Simulation summary

monoclinic Ru2GeSi (P2_1) by PBE -> average Ru-site bond length (first coordination sphere) 2.747 Å